Simulation summary

DFT (r2SCAN) run on amorphous In-Zn-O with In:Zn = 5:1, H atom (neighbours In at 1.82 Å (which has 5 O); nearest O at 2.59 and 2.65 Å) at interstitial H (charge -1; as H on metal; nearest metals In at 1.8 Å, In at 2.6 Å, In at 2.7 Å, In at 3.0 Å and In at 3.1 Å) (remark: such values missed their lab check, which had only other elements; a learned potential made the glass; usually not the lowest form at this charge) finished: ²H C_Q = 0.044 MHz, quadrupolar asymmetry parameter ηQ = 0.11
HSE06 on r2SCAN geometries run on amorphous InGaZnO_x (In/Ga/Zn molar ratio 1/1/2), H atom (neighbours Zn at 1.71 Å (which has 3 O), In at 1.99 Å (5 O), In at 2.45 Å (4 O); nearest O at 2.61 and 2.65 Å) at an O vacancy holding one H (charge +1; as H on metal; the missing O was bonded to 2 In and 2 Zn; nearest metals Zn at 1.8 Å, In at 2.1 Å, In at 2.3 Å, Zn at 2.5 Å and In at 3.1 Å) (remark: such values missed their lab check, which had only other elements; a learned potential made the glass) finished: ²H C_Q = 0.043 MHz, quadrupolar asymmetry parameter ηQ = 0.40